{"compound": "VTa", "space_group": "Cmmm, no. 65", "method": "hybrid DFT (HSE06)", "remark": "doubtful: it includes the strain energy of another functional's geometry", "E_f [eV per atom]": 0.10}
{"compound": "Ti₆N", "space_group": "P3̄1m, no. 162", "method": "optB88-vdW", "E_f [eV per atom]": -0.60}
{"compound": "TiRhCuPb", "space_group": "F4̄3m, no. 216", "method": "RPA@r²SCAN", "E_f [eV per atom]": -0.24}
{"compound": "HfV₂SiC₄", "space_group": "P3m1, no. 156", "method": "SevenNet-l3i5 (machine-learned potential)", "remark": "doubtful: it relaxed to a cell whose proportions differ from the given one's by over 8%", "E_f [eV per atom]": -0.03}
{"compound": "MoRh2Al", "space_group": "I4/mmm", "method": "DFT (r2SCAN)", "remark": "doubtful", "E_f [eV per atom]": -0.47}
{"compound": "Ta₂WMoN₄", "space_group": "P3m1, no. 156", "method": "MS-PBEl", "remark": "doubtful: it includes the strain energy of another functional's geometry", "E_f [eV per atom]": -0.49}
{"compound": "HgMg₃Te₃Se", "space_group": "Pm, no. 6", "method": "DFT (PBEsol)", "E_f [eV per atom]": -0.71}
{"compound": "Hg₃ZnS₂Te₂", "space_group": "Pmm2, no. 25", "method": "OFR2", "E_f [eV per atom]": -0.27}
{"compound": "ordered TiIn₀.₅Al₀.₅", "space_group": "I4̄m2, no. 119", "method": "WC", "E_f [eV per atom]": -0.26}
{"compound": "K₂Li₄BiAs", "space_group": "Pmm2, no. 25", "method": "PBEsol+D3", "E_f [eV per atom]": -0.57}
{"compound": "MgCd₂HgS₄", "space_group": "I4̄2m, no. 121", "method": "rev-vdW-DF2", "remark": "doubtful: it includes the strain energy of another functional's geometry", "E_f [eV per atom]": -0.78}
{"compound": "AgIn₂", "space_group": "P6₃/mmc, no. 194", "method": "PBEsol+D3(BJ)", "E_f [eV per atom]": 0.00}
{"compound": "AgSnSeF", "space_group": "P4/nmm, no. 129", "method": "MS2", "remark": "doubtful: it includes the strain energy of another functional's geometry", "E_f [eV per atom]": -0.85}
{"compound": "AgCuPbSiTe4", "space_group": "I-4", "method": "DFT (r2SCAN)", "E_f [eV per atom]": -0.15}
{"compound": "CaHN", "space_group": "Pnma, no. 62", "method": "DFT (LDA)", "E_f [eV per atom]": -1.11}
{"compound": "Hf₂InN", "space_group": "R3̄m, no. 166", "method": "SOGGA", "E_f [eV per atom]": -1.16}
{"compound": "Sr₅CaAg₄Zn₂", "space_group": "C2/m, no. 12", "method": "PET-OMAD-S (machine-learned potential)", "E_f [eV per atom]": -0.20}
{"compound": "Ag₂SiS₂Te", "space_group": "Imm2, no. 44", "method": "SCAN", "remark": "doubtful: it includes the strain energy of another functional's geometry", "E_f [eV per atom]": -0.32}
{"compound": "Cu3YAl2O6", "space_group": "C2/m", "method": "DFT (LDA)", "remark": "doubtful: it includes the strain energy of another functional's geometry", "E_f [eV per atom]": -2.38}
{"compound": "In₃IrAu₂", "space_group": "P4/mmm, no. 123", "method": "r²SCAN+D3(BJ)-ATM", "E_f [eV per atom]": -0.11}
{"compound": "Zr₄GaC₂S", "space_group": "P6̄m2, no. 187", "method": "SevenNet-0 (machine-learned potential)", "E_f [eV per atom]": -1.05}
{"compound": "Fe₅Ge", "space_group": "P3̄m1, no. 164", "method": "optPBE-vdW", "E_f [eV per atom]": -0.06}
{"compound": "YPt₃B", "space_group": "P4mm, no. 99", "method": "DFT (LDA)", "E_f [eV per atom]": -0.95}
{"compound": "ZrTiV₂S₈", "space_group": "C2/m, no. 12", "method": "DFT (r2SCAN)", "remark": "doubtful: it includes the strain energy of another functional's geometry", "E_f [eV per atom]": -1.28}